Relaxed structures from a DFT study of interstitial O near the interface of amorphous Al2O3 on amorphous SiO2

They can include metastable forms and reference structures, such as a clean host or a free molecule. Learned potentials proposed many of the starting structures, and made any amorphous part.

A periodic cell (Al52O149Si35, charge -2), relaxed in r2SCAN:
236
Lattice="11 0 0 0 11 0 0 0 24.3453" pbc="T T T"
Al 2.453 2.855 0.029
Al 5.4 1.044 0.054
O 0.885 2.048 0.222
O 3.838 9.005 0.232
O 3.019 6.139 0.296
Si 6.987 7.468 0.32
O 4.08 2.159 0.366
Si 8.732 5.19 0.362
Al 5.848 4.848 0.573
Al 10.432 2.88 0.827
O 2.26 10.805 0.767
Al 0.531 0.481 1.06
O 7.511 4.383 1.096
O 5.912 6.561 1.188
Al 9.801 7.772 1.185
O 8.031 8.301 1.289
O 9.717 1.359 1.363
O 1.711 8.233 1.48
O 9.454 6.051 1.556
Al 3.723 10.233 1.603
O 5.166 0.262 1.687
O 2.567 3.527 1.682
Al 2.311 6.564 1.818
O 5.342 4.024 2.009
Al 4.109 2.841 2.094
O 10.819 3.579 2.381
O 1.091 5.608 2.638
O 10.416 8.541 2.582
Al 8.557 1.19 2.688
O 0.512 10.899 2.739
O 7.512 10.78 2.841
Al 10.248 5.204 2.9
Al 5.306 6.806 2.939
Al 1.204 9.251 2.88
O 7.093 2.232 3.01
Al 1.485 3.769 3.05
Al 7.032 4.09 2.952
O 5.851 8.431 3.022
Al 7.47 9.027 2.993
O 3.535 6.608 3.183
O 3.061 9.905 3.174
Al 5.912 0.845 3.28
O 4.377 1.994 3.61
O 8.667 4.428 3.595
O 1.62 2.071 3.795
O 6.178 5.533 3.841
O 9.532 1.306 4.129
Al 0.303 0.978 4.166
O 10.176 6.219 4.301
Al 10.224 7.965 4.35
O 8.424 8.328 4.287
O 2.595 4.201 4.366
O 1.049 8.415 4.374
Al 3.791 10.274 4.74
O 5.515 10.814 4.702
Al 2.908 5.877 4.797
Al 3.05 2.41 4.929
Al 9.041 5.127 5.269
O 2.93 0.599 5.572
O 10.938 2.89 5.634
O 0.281 10.866 5.593
Al 9.359 2.147 5.672
Al 6.085 5.866 5.677
O 3.381 8.869 5.721
O 4.291 5.643 5.791
O 7.835 6.242 5.791
O 8.404 3.558 6.05
Al 7.712 8.073 6.036
O 5.92 7.642 6.135
Al 1.443 8.37 6.082
O 8.052 9.942 6.139
O 1.905 6.634 6.177
O 10.438 8.366 6.237
Al 6.582 10.94 6.226
O 6.691 1.597 6.561
O 3.397 2.983 6.609
O 10.257 5.367 6.622
Al 1.636 0.184 6.688
Al 9.756 10.212 6.692
O 6.031 4.489 6.898
Al 4.614 8.534 6.926
O 9.466 1.027 6.987
Al 10.934 3.833 7.087
Al 7.105 3.143 7.157
Al 4.287 4.473 7.224
O 5.67 9.918 7.277
O 1.651 9.579 7.479
Al 9.844 6.774 7.612
O 1.485 4.218 7.747
O 8.386 7.854 7.71
O 1.276 1.43 7.852
Al 1.833 5.921 7.851
Al 2.499 2.803 8.297
O 3.535 5.783 8.336
Al 10.501 1.243 8.498
O 10.076 3.056 8.454
O 0.449 6.913 8.483
O 10.141 10.333 8.471
O 3.982 8.8 8.587
O 8.861 5.665 8.773
O 4.255 3.425 8.859
O 7.318 3.34 8.953
Al 5.772 9.562 9.035
Al 2.424 9.444 9.086
Al 7.838 7.076 9.305
Al 8.973 4.04 9.453
O 7.387 10.303 9.497
O 6.223 7.866 9.566
O 5.109 0.141 9.681
Al 9.04 9.685 9.709
Al 5.755 3.578 9.815
O 1.946 2.8 10.017
O 2.445 10.945 10.012
O 9.052 8.032 10.13
Al 3.663 5.38 10.163
O 1.776 5.486 10.216
O 10.861 1.195 10.326
Al 0.685 6.909 10.263
O 1.89 8.255 10.344
O 5.475 5.192 10.361
Al 6.694 0.652 10.518
O 8.274 1.41 10.818
Al 1.611 1.321 10.898
O 9.796 4.16 11.008
O 7.667 6.402 11.028
O 4.009 6.914 11.048
Al 5.896 6.856 11.112
Al 4.049 10.898 11.076
O 5.892 2.409 11.151
O 9.627 10.186 11.247
Al 1.524 4.025 11.343
Si 9.628 0.743 11.374
O 10.643 7.079 11.559
Si 2.989 8.031 11.617
O 3.338 4.183 11.742
Si 9.024 7.186 11.801
O 3.721 9.392 11.837
O 5.804 10.944 11.937
O 3.112 1.037 12.094
O 0.99 2.462 12.318
O 7.673 3.859 12.371
Si 9.163 4.477 12.49
Si 6.444 2.931 12.645
O 1.014 5.006 12.709
O 5.927 7.682 12.685
O 8.443 8.358 12.814
O 9.947 1.103 12.909
O 2.187 7.458 12.872
O 9.064 5.971 12.995
Si 3.742 4.063 13.327
O 5.343 3.868 13.38
Si 6.051 0.194 13.511
Si 10.814 2.337 13.47
O 6.816 1.637 13.565
O 9.906 3.625 13.644
Si 1.75 6.074 13.607
Si 7.045 8.344 13.617
Si 3.24 1.143 13.724
O 3.16 2.72 14.075
O 3.157 5.35 14.126
O 6.787 9.915 14.105
O 4.612 0.455 14.214
O 2.079 0.287 14.454
O 0.804 6.543 14.818
O 0.237 1.974 14.993
O 7.069 7.592 15.083
Si 1.062 0.75 15.62
O 0.148 10.53 16.127
Si 0.053 6.593 16.208
O 9.871 5.489 16.378
O 10.443 8.067 16.522
Si 6.904 7.793 16.659
O 1.901 1.283 16.889
O 7.216 9.381 17.006
O 5.434 7.339 17.198
O 1.159 6.304 17.344
Si 10.733 9.464 17.268
O 7.811 6.701 17.449
O 8.17 1.18 17.519
Si 8.866 5.508 17.648
O 1.77 3.74 17.783
O 8.202 3.999 17.826
O 3.266 8.406 17.915
Si 7.947 10.548 17.884
O 9.446 9.996 18.084
Si 1.97 2.201 18.19
Si 1.91 5.269 18.294
O 3.462 5.738 18.256
Si 4.265 7.167 18.27
O 0.851 9.302 18.417
Si 8.123 2.513 18.509
O 3.422 2.004 18.887
O 9.739 6.01 18.929
Si 2.311 9.09 19.021
O 7.034 10.616 19.222
O 0.895 1.639 19.299
O 6.765 2.252 19.387
O 2.913 10.502 19.491
O 9.307 2.514 19.64
O 1.151 5.304 19.742
O 4.733 7.287 19.837
Si 6.51 0.83 20.149
Si 3.48 0.888 20.064
Si 10.674 5.792 20.229
O 2.322 8.077 20.287
O 4.972 0.707 20.54
Si 0.935 1.432 20.92
Si 9.624 3.167 21.103
O 9.809 4.741 21.085
Si 3.656 7.532 21.051
O 10.853 7.005 21.248
O 2.523 1.394 21.295
O 0.306 0.077 21.529
O 7.268 0.653 21.541
O 0.058 2.594 21.598
O 3.353 6.237 21.941
O 4.28 8.709 21.96
O 8.416 2.876 22.129
O 9.857 9.125 22.221
Si 10.933 7.922 22.559
Si 10.353 10.555 22.736
Si 7.91 1.473 22.757
O 1.443 8.45 22.83
O 9.22 0.61 23.131
O 2.494 4.037 23.144
Si 3.44 5.334 23.299
Si 4.883 9.253 23.329
O 5.095 10.817 23.259
O 4.997 4.86 23.461
O 6.264 8.453 23.654
O 7.856 6.312 23.87
O 6.942 1.72 24.009
O 10.416 7.352 23.976
O 9.758 4.117 24.154
O 0.098 10.26 24.178
Al 1.905 9.194 24.316

A periodic cell (Al52O149Si35, charge +2), relaxed in r2SCAN:
236
Lattice="11 0 0 0 11 0 0 0 24.3453" pbc="T T T"
Al 2.41 8.373 0.037
Al 5.348 0.997 0.135
Al 2.503 2.912 0.137
O 2.875 6.342 0.184
Si 7.122 7.411 0.237
O 1.056 1.943 0.369
Si 8.891 5.144 0.398
O 4.211 8.687 0.359
O 4.073 2.162 0.515
Al 5.994 4.812 0.573
O 2.398 10.269 0.588
Al 0.909 0.199 0.741
Al 10.526 2.8 0.821
O 7.648 4.34 1.136
O 9.439 1.538 1.171
O 6.063 6.538 1.172
Al 9.843 7.76 1.219
O 8.085 8.3 1.247
O 9.55 6.031 1.629
Al 3.849 9.991 1.607
O 5.137 0.19 1.744
O 1.863 7.974 1.688
O 2.63 3.712 1.774
Al 2.385 6.291 1.923
O 5.434 4.111 2.076
Al 4.166 2.951 2.18
O 10.911 3.535 2.388
O 0.63 10.847 2.488
Al 8.502 1.259 2.558
O 10.515 8.524 2.591
Al 7.404 9.09 2.82
O 7.492 10.834 2.782
O 1.169 5.527 2.946
Al 5.428 6.77 2.907
Al 1.266 9.171 2.861
Al 7.117 4.106 2.985
Al 10.321 5.147 2.972
O 5.796 8.458 2.962
O 7.093 2.272 3.112
Al 1.51 3.674 3.207
O 3.682 6.418 3.181
O 3.07 9.853 3.176
Al 5.925 0.862 3.262
O 4.419 1.996 3.637
O 8.757 4.394 3.679
Al 0.33 0.852 3.898
O 9.612 1.35 3.949
O 1.65 1.99 3.907
O 6.373 5.61 3.929
O 8.388 8.411 4.094
O 10.146 6.273 4.312
Al 10.193 8.01 4.321
O 2.75 4.067 4.45
O 0.974 8.538 4.508
Al 3.867 10.271 4.678
O 5.552 10.828 4.687
Al 3.034 5.753 4.783
Al 3.166 2.335 4.993
Al 9.125 5.19 5.344
Al 9.41 2.391 5.366
O 10.858 3.37 5.369
O 0.26 10.885 5.441
O 3.008 0.527 5.599
O 3.553 8.799 5.626
O 4.41 5.707 5.825
Al 6.222 5.941 5.759
Al 7.878 8.22 5.796
O 8.369 3.647 6.046
O 8.006 6.396 6.012
Al 1.865 8.322 5.968
O 1.991 6.582 6.132
Al 6.489 0.027 6.233
O 6.104 7.731 6.163
O 9.843 8.354 6.189
O 7.976 10.041 6.157
Al 9.71 10.44 6.398
Al 1.609 0.144 6.576
O 6.563 1.659 6.643
O 9.522 1.253 6.696
O 3.541 2.955 6.695
O 10.3 5.492 6.715
Al 4.723 8.517 6.896
Al -0.001 3.943 6.998
O 6.108 4.603 7.038
Al 7.113 3.171 7.155
Al 4.343 4.551 7.27
O 5.603 9.986 7.283
O 1.664 9.509 7.353
Al 9.817 6.926 7.6
O 1.27 1.452 7.692
O 1.559 4.232 7.677
Al 1.849 5.947 7.853
O 10.085 10.519 8.176
Al 10.513 1.346 8.283
Al 2.527 2.803 8.251
O 3.554 5.881 8.342
O 10.136 3.128 8.351
O 0.451 6.965 8.467
O 8.735 8.116 8.522
O 3.974 8.75 8.528
O 8.719 5.705 8.745
O 7.374 3.29 8.962
O 4.25 3.621 8.989
Al 2.398 9.37 9.017
Al 5.642 9.596 9.022
Al 8.827 9.747 9.068
Al 8.986 4.059 9.327
Al 7.703 6.978 9.394
O 7.267 10.39 9.39
O 6.198 7.917 9.637
O 4.991 0.112 9.733
Al 5.84 3.655 9.828
O 1.919 2.709 9.941
O 2.381 10.833 9.996
Al 3.723 5.321 10.13
O 10.799 1.076 10.165
O 1.748 5.436 10.154
Al 0.694 6.872 10.236
O 1.938 8.161 10.298
O 5.639 5.295 10.389
Al 6.569 0.671 10.534
O 10.806 9.418 10.745
Al 1.592 1.233 10.841
O 9.499 9.921 10.789
O 8.233 1.202 10.91
O 9.76 4.138 10.892
O 5.896 2.413 11.11
O 7.792 6.75 11.132
Al 3.988 10.803 11.147
Si 9.646 0.599 11.223
O 4.008 6.832 11.161
Al 5.85 6.963 11.241
Al 1.511 3.953 11.265
O 10.342 7.241 11.253
Si 2.935 7.952 11.64
O 3.304 4.144 11.688
O 3.688 9.293 11.904
O 5.77 10.923 11.964
O 3.057 0.967 12.092
O 0.92 2.361 12.204
O 7.573 3.98 12.235
Si 9.022 7.062 12.181
Si 9.154 4.276 12.391
Si 6.404 2.977 12.615
O 0.863 4.963 12.573
O 10.155 0.643 12.729
O 1.962 7.366 12.764
O 6.038 7.77 12.794
O 9.238 5.74 13.062
O 8.591 8.291 13.121
O 5.285 3.888 13.339
Si 3.676 4.031 13.291
Si 10.792 2.026 13.362
O 9.713 3.193 13.418
Si 6.071 0.257 13.525
O 6.84 1.7 13.508
Si 1.597 5.982 13.568
Si 3.218 1.105 13.733
Si 7.089 8.434 13.812
O 3.088 2.692 14.012
O 3.021 5.306 14.046
O 6.899 10.035 14.124
O 4.636 0.508 14.215
O 2.105 0.21 14.466
O 0.614 6.41 14.749
O 0.146 1.747 14.891
O 7.085 7.733 15.26
Si 1.055 0.63 15.632
Si 10.95 6.529 16.203
O 0.222 10.377 16.157
O 9.772 5.438 16.44
O 10.309 8.001 16.439
O 1.836 1.308 16.842
Si 6.871 7.853 16.858
O 5.39 7.313 17.214
O 1.129 6.293 17.268
Si 10.67 9.339 17.27
O 7.089 9.429 17.304
O 8.142 1.191 17.614
O 7.784 6.735 17.586
O 1.726 3.757 17.654
Si 8.822 5.517 17.762
O 3.205 8.349 17.919
O 8.171 4.017 17.961
Si 1.879 2.24 18.141
O 9.438 9.983 18.071
Si 7.956 10.593 18.09
Si 1.869 5.253 18.237
O 3.422 5.711 18.25
Si 4.218 7.131 18.281
O 0.707 8.974 18.437
Si 7.994 2.524 18.597
O 3.304 2.014 18.879
O 9.744 6.046 18.994
Si 2.197 9.002 18.994
O 0.743 1.764 19.224
O 6.511 2.283 19.246
O 2.593 10.524 19.266
O 7.28 10.765 19.567
O 1.132 5.243 19.693
O 4.724 7.276 19.833
Si 3.321 0.785 19.937
O 9.043 2.442 19.859
O 4.821 0.382 20.241
Si 6.319 0.941 20.159
Si 10.692 5.737 20.269
O 2.334 8.114 20.344
Si 0.797 1.399 20.817
Si 3.67 7.519 21.048
O 9.768 4.699 21.091
O 2.376 1.222 21.209
Si 9.571 3.134 21.237
O 10.96 0.095 21.268
O 10.995 6.849 21.369
O 0.044 2.571 21.637
O 6.612 1.345 21.671
O 3.367 6.191 21.905
O 4.293 8.622 22.052
O 9.91 8.978 22.13
O 8.526 2.866 22.441
Si 10.102 10.525 22.532
Si 0.014 7.873 22.598
O 8.68 0.252 22.729
Si 7.701 1.526 22.832
O 1.515 8.369 22.925
O 2.474 4.069 23.244
Si 3.424 5.359 23.284
Si 5.059 9.145 23.34
O 5.127 10.718 23.372
O 6.478 8.366 23.494
O 4.95 4.897 23.595
O 7.996 6.222 23.87
O 10.474 7.364 24.035
O 10.833 10.525 23.957
O 6.88 1.733 24.204
O 10.004 4.165 24.205

A periodic cell (Al52O149Si35, charge +2), relaxed in r2SCAN:
236
Lattice="11 0 0 0 11 0 0 0 24.3453" pbc="T T T"
Al 2.4 8.411 0.035
Al 5.362 1.011 0.123
Al 2.49 2.887 0.13
O 2.863 6.353 0.198
Si 7.115 7.433 0.213
O 1.024 1.939 0.333
Si 8.886 5.177 0.393
O 4.199 8.727 0.373
O 4.077 2.164 0.489
Al 5.975 4.83 0.554
O 2.366 10.3 0.578
Al 0.854 0.206 0.733
Al 10.513 2.819 0.804
O 7.636 4.365 1.115
O 6.06 6.558 1.149
O 9.449 1.541 1.172
Al 9.833 7.783 1.214
O 8.078 8.329 1.22
O 9.526 6.059 1.637
Al 3.823 10.04 1.599
O 5.137 0.208 1.732
O 1.863 8.009 1.687
O 2.614 3.663 1.768
Al 2.377 6.331 1.915
O 5.424 4.118 2.055
Al 4.168 2.945 2.162
O 10.902 3.541 2.382
O 0.611 10.868 2.488
Al 8.507 1.274 2.559
O 10.517 8.534 2.585
Al 7.414 9.106 2.812
O 7.497 10.848 2.771
O 1.176 5.525 2.913
Al 5.447 6.79 2.881
Al 1.259 9.202 2.857
Al 7.117 4.122 2.961
Al 10.326 5.162 2.954
O 5.81 8.473 2.963
O 7.096 2.291 3.092
O 3.701 6.43 3.139
Al 5.934 0.875 3.249
Al 1.507 3.667 3.194
O 3.065 9.887 3.174
O 4.422 1.998 3.623
O 8.757 4.423 3.666
Al 0.316 0.859 3.909
O 1.639 1.993 3.918
O 6.389 5.625 3.897
O 9.601 1.361 3.962
O 8.4 8.401 4.073
O 10.181 6.272 4.313
Al 10.201 8.016 4.315
O 2.762 4.059 4.423
O 0.971 8.58 4.504
Al 3.093 5.738 4.714
Al 3.886 10.291 4.67
O 5.568 10.845 4.674
Al 3.177 2.336 4.984
Al 9.149 5.187 5.34
Al 9.416 2.363 5.406
O 10.857 3.359 5.381
O 0.249 10.903 5.454
O 3.015 0.538 5.593
O 3.597 8.812 5.613
Al 6.252 5.947 5.74
O 4.452 5.664 5.768
Al 7.891 8.225 5.779
Al 1.907 8.346 5.929
O 8.4 3.651 6.05
O 8.025 6.398 5.982
O 2.038 6.591 5.978
O 7.999 10.047 6.107
Al 6.527 0.044 6.209
O 6.123 7.734 6.159
O 9.847 8.341 6.186
Al 9.714 10.437 6.446
Al 1.61 0.164 6.569
O 6.597 1.684 6.589
O 3.577 2.954 6.691
O 10.304 5.486 6.726
O 9.52 1.249 6.75
Al 4.762 8.544 6.898
Al 10.993 3.928 7.017
O 6.152 4.614 7.02
Al 7.142 3.178 7.16
Al 4.398 4.54 7.241
O 1.721 9.525 7.327
O 5.636 10.016 7.263
O 1.582 4.234 7.621
Al 1.932 5.934 7.637
Al 9.856 6.955 7.585
O 1.283 1.471 7.686
Al 2.538 2.811 8.232
O 3.593 5.91 8.245
O 10.154 10.495 8.194
Al 10.537 1.327 8.34
O 0.606 6.979 8.3
O 10.162 3.128 8.386
O 4.038 8.775 8.536
O 8.848 8.138 8.579
O 8.739 5.723 8.776
O 7.392 3.305 8.962
O 4.299 3.682 8.99
Al 2.473 9.434 8.985
Al 5.739 9.65 9.006
Al 8.949 9.755 9.228
Al 9.002 4.067 9.343
O 7.348 10.444 9.331
Al 7.817 7.036 9.489
O 6.28 7.965 9.649
O 5.083 0.158 9.729
O 1.956 2.736 9.922
Al 5.882 3.693 9.854
Al 0.939 6.839 10.014
O 2.453 10.893 9.95
Al 3.779 5.343 10.068
O 1.88 5.401 10.11
O 10.851 1.035 10.187
O 1.922 8.262 10.289
O 5.682 5.35 10.395
Al 6.68 0.692 10.544
Al 1.601 1.259 10.814
O 10.361 6.914 10.771
O 8.316 1.263 10.941
O 9.752 4.181 10.909
O 9.475 9.899 10.877
O 5.952 2.46 11.136
O 4.001 6.9 11.072
Al 4.041 10.875 11.114
Si 9.673 0.458 11.235
Al 5.833 7.037 11.222
Al 1.586 3.965 11.27
O 7.806 6.881 11.256
Si 2.956 8.022 11.621
O 3.371 4.168 11.689
O 10.306 7.786 11.847
O 3.712 9.362 11.869
O 5.817 10.972 11.977
O 3.078 1.025 12.05
O 0.946 2.411 12.183
O 7.583 4.06 12.295
Si 9.174 4.318 12.408
O 0.92 5.028 12.537
Si 8.848 7.165 12.476
Si 6.441 3.01 12.647
O 10.214 0.653 12.739
O 2.016 7.424 12.765
O 5.915 7.816 12.806
O 9.273 5.774 13.12
Si 10.811 2.052 13.332
Si 3.707 4.061 13.296
O 9.745 3.232 13.416
O 5.307 3.884 13.392
Si 6.046 0.328 13.544
O 6.881 1.732 13.541
O 8.393 8.275 13.5
Si 1.652 6.029 13.554
Si 3.186 1.168 13.69
O 3.042 2.75 13.997
O 3.076 5.359 14.032
Si 6.826 8.472 13.953
O 4.609 0.626 14.196
O 6.723 10.071 14.25
O 2.078 0.227 14.38
O 0.682 6.42 14.76
O 0.178 1.808 14.874
O 6.671 7.731 15.358
Si 1.049 0.639 15.57
O 0.173 10.409 16.093
Si 0.006 6.512 16.212
O 9.815 5.43 16.433
O 10.382 7.989 16.436
O 1.893 1.248 16.782
Si 6.767 7.817 16.961
Si 10.665 9.368 17.225
O 1.147 6.226 17.306
O 5.396 7.14 17.449
O 7.004 9.39 17.397
O 7.838 6.741 17.505
O 8.114 1.167 17.601
O 1.625 3.665 17.679
Si 8.841 5.505 17.738
O 8.185 4.004 17.922
O 3.126 8.15 17.918
O 9.393 9.95 18.011
Si 1.857 2.139 18.109
Si 7.921 10.576 18.103
Si 1.813 5.145 18.288
O 3.38 5.549 18.381
Si 4.147 6.981 18.404
O 0.716 9.095 18.405
Si 7.996 2.517 18.569
O 3.271 1.989 18.888
O 9.715 6.031 19.006
Si 2.204 8.971 18.951
O 0.726 1.541 19.139
O 2.808 10.437 19.124
O 6.513 2.303 19.224
O 7.291 10.791 19.597
O 1.052 5.148 19.726
O 9.048 2.423 19.829
Si 3.345 0.727 19.904
O 4.617 7.238 19.941
Si 6.341 0.987 20.176
O 4.845 0.443 20.31
Si 10.629 5.686 20.299
O 2.247 8.162 20.359
Si 0.769 1.315 20.758
O 9.67 4.671 21.114
Si 3.547 7.547 21.116
O 2.327 1.033 21.155
Si 9.621 3.086 21.205
O 10.809 0.148 21.317
O 10.986 6.783 21.399
O 0.163 2.635 21.459
O 6.667 1.439 21.667
O 3.242 6.208 21.944
O 4.2 8.651 22.098
O 9.911 8.93 22.106
O 8.741 2.67 22.492
Si 0.011 7.838 22.599
Si 10.02 10.466 22.568
O 8.544 0.07 22.806
Si 7.733 1.461 22.861
O 1.506 8.355 22.923
O 2.45 4.063 23.26
Si 3.384 5.361 23.301
Si 5.039 9.166 23.343
O 5.149 10.737 23.354
O 6.445 8.364 23.465
O 4.925 4.924 23.578
O 7.998 6.249 23.852
O 10.481 7.351 24.047
O 10.78 10.478 23.979
O 6.896 1.747 24.211
O 10.005 4.202 24.21

A periodic cell (Al52O149Si35, charge +2), relaxed in r2SCAN:
236
Lattice="11 0 0 0 11 0 0 0 24.3453" pbc="T T T"
Al 2.4 8.412 0.035
Al 5.363 1.013 0.123
Al 2.49 2.888 0.13
O 2.863 6.354 0.198
Si 7.115 7.434 0.214
O 1.024 1.94 0.332
Si 8.886 5.178 0.393
O 4.199 8.729 0.373
O 4.077 2.165 0.489
Al 5.975 4.831 0.554
O 2.366 10.302 0.577
Al 0.853 0.207 0.733
Al 10.512 2.821 0.804
O 7.636 4.367 1.115
O 6.06 6.559 1.15
O 9.45 1.542 1.172
Al 9.834 7.784 1.214
O 8.078 8.331 1.22
O 9.525 6.06 1.638
Al 3.823 10.041 1.599
O 5.137 0.209 1.732
O 1.863 8.011 1.687
O 2.614 3.663 1.768
Al 2.377 6.332 1.915
O 5.423 4.12 2.055
Al 4.168 2.946 2.162
O 10.901 3.542 2.382
O 0.611 10.869 2.488
Al 8.507 1.276 2.559
O 10.517 8.535 2.585
Al 7.414 9.107 2.812
O 7.497 10.85 2.772
O 1.176 5.526 2.913
Al 5.447 6.792 2.882
Al 1.259 9.204 2.857
Al 7.117 4.123 2.961
Al 10.326 5.163 2.954
O 5.811 8.474 2.963
O 7.095 2.292 3.091
O 3.701 6.431 3.139
Al 5.934 0.876 3.249
Al 1.507 3.668 3.194
O 3.065 9.889 3.174
O 4.422 1.999 3.623
O 8.757 4.425 3.666
Al 0.316 0.86 3.909
O 1.639 1.995 3.919
O 6.389 5.626 3.898
O 9.601 1.362 3.962
O 8.4 8.402 4.073
O 10.181 6.274 4.314
Al 10.201 8.018 4.316
O 2.761 4.06 4.423
O 0.971 8.582 4.503
Al 3.093 5.739 4.714
Al 3.886 10.293 4.67
O 5.568 10.847 4.673
Al 3.177 2.338 4.984
Al 9.149 5.188 5.34
Al 9.416 2.364 5.407
O 10.857 3.361 5.381
O 0.249 10.904 5.454
O 3.015 0.54 5.593
O 3.597 8.813 5.613
Al 6.252 5.948 5.74
O 4.453 5.665 5.768
Al 7.891 8.226 5.779
Al 1.907 8.348 5.929
O 8.026 6.399 5.982
O 2.038 6.592 5.979
O 8.4 3.653 6.05
O 7.999 10.048 6.107
Al 6.527 0.046 6.209
O 6.123 7.735 6.158
O 9.847 8.343 6.187
Al 9.714 10.438 6.447
Al 1.611 0.165 6.569
O 6.597 1.685 6.59
O 3.577 2.955 6.691
O 10.304 5.487 6.727
O 9.52 1.25 6.75
Al 4.763 8.546 6.898
Al 10.993 3.929 7.017
O 6.153 4.615 7.02
Al 7.142 3.179 7.16
Al 4.399 4.541 7.241
O 1.722 9.526 7.327
O 5.637 10.017 7.263
O 1.582 4.235 7.621
Al 1.932 5.936 7.638
Al 9.856 6.956 7.586
O 1.283 1.473 7.685
Al 2.538 2.813 8.231
O 3.594 5.912 8.245
O 10.154 10.496 8.194
Al 10.537 1.328 8.34
O 0.606 6.98 8.3
O 10.162 3.13 8.386
O 4.039 8.776 8.536
O 8.849 8.139 8.58
O 8.739 5.724 8.777
O 7.392 3.306 8.962
O 4.299 3.684 8.99
Al 2.473 9.435 8.985
Al 5.739 9.652 9.006
Al 8.949 9.756 9.229
Al 9.003 4.068 9.343
O 7.348 10.446 9.331
Al 7.817 7.038 9.489
O 6.28 7.966 9.65
O 5.084 0.16 9.729
O 1.957 2.737 9.921
Al 5.882 3.694 9.854
Al 0.939 6.84 10.014
O 2.453 10.894 9.95
Al 3.779 5.344 10.068
O 1.881 5.402 10.109
O 10.851 1.036 10.187
O 1.922 8.263 10.289
O 5.682 5.351 10.395
Al 6.68 0.693 10.543
Al 1.601 1.26 10.813
O 10.362 6.913 10.774
O 8.317 1.265 10.941
O 9.753 4.182 10.909
O 9.475 9.901 10.877
O 5.951 2.461 11.136
O 4.001 6.901 11.072
Al 4.041 10.876 11.114
Si 9.673 0.459 11.236
Al 5.833 7.039 11.222
Al 1.586 3.966 11.269
O 7.806 6.882 11.256
Si 2.957 8.023 11.621
O 3.371 4.169 11.689
O 10.306 7.789 11.848
O 3.712 9.363 11.868
O 3.079 1.027 12.05
O 5.817 10.972 11.976
O 0.947 2.412 12.183
O 7.583 4.061 12.294
Si 9.174 4.319 12.408
O 0.92 5.03 12.536
Si 8.848 7.166 12.477
Si 6.441 3.011 12.647
O 10.215 0.655 12.739
O 2.017 7.425 12.765
O 5.915 7.817 12.806
O 9.274 5.774 13.12
Si 10.811 2.053 13.332
Si 3.707 4.062 13.295
O 9.745 3.233 13.416
O 5.307 3.886 13.392
Si 6.046 0.328 13.544
O 6.88 1.733 13.541
O 8.393 8.275 13.502
Si 1.652 6.03 13.553
Si 3.186 1.169 13.69
O 3.042 2.75 13.996
O 3.075 5.36 14.032
Si 6.825 8.473 13.953
O 4.608 0.626 14.196
O 6.723 10.072 14.25
O 2.078 0.227 14.378
O 0.682 6.42 14.759
O 0.179 1.809 14.874
O 6.668 7.733 15.359
Si 1.049 0.639 15.569
O 0.172 10.411 16.093
Si 0.008 6.512 16.212
O 9.816 5.43 16.433
O 10.385 7.99 16.437
O 1.896 1.247 16.78
Si 6.767 7.817 16.963
Si 10.666 9.37 17.225
O 1.148 6.223 17.305
O 7.004 9.39 17.399
O 7.84 6.742 17.503
O 5.398 7.137 17.452
O 8.115 1.167 17.601
O 1.622 3.661 17.681
Si 8.842 5.505 17.738
O 8.186 4.005 17.921
O 3.125 8.143 17.916
O 9.393 9.949 18.011
Si 1.857 2.136 18.108
Si 7.921 10.576 18.104
Si 1.813 5.142 18.289
O 3.381 5.544 18.38
Si 4.147 6.977 18.404
O 0.719 9.1 18.405
Si 7.997 2.517 18.569
O 3.27 1.988 18.889
Si 2.206 8.97 18.948
O 9.716 6.03 19.007
O 0.727 1.532 19.136
O 2.818 10.433 19.118
O 6.513 2.304 19.223
O 7.292 10.792 19.598
O 1.053 5.148 19.726
O 9.049 2.422 19.829
Si 3.347 0.724 19.903
O 4.616 7.236 19.941
Si 6.343 0.989 20.176
O 4.847 0.446 20.313
Si 10.629 5.685 20.3
O 2.248 8.164 20.358
Si 0.768 1.31 20.756
O 9.671 4.669 21.115
Si 3.546 7.547 21.116
O 2.326 1.024 21.152
Si 9.625 3.083 21.204
O 10.804 0.149 21.318
O 10.986 6.782 21.4
O 0.169 2.636 21.452
O 6.671 1.444 21.666
O 3.241 6.209 21.944
O 4.201 8.652 22.098
O 9.911 8.929 22.107
O 8.751 2.662 22.494
Si 0.012 7.837 22.6
Si 10.018 10.465 22.569
O 8.54 0.064 22.808
Si 7.735 1.46 22.862
O 1.506 8.356 22.923
O 2.45 4.064 23.261
Si 3.384 5.362 23.302
Si 5.04 9.168 23.343
O 5.15 10.739 23.353
O 6.445 8.365 23.465
O 4.925 4.925 23.578
O 7.998 6.251 23.852
O 10.482 7.351 24.047
O 10.778 10.478 23.98
O 6.897 1.749 24.21
O 10.005 4.204 24.211
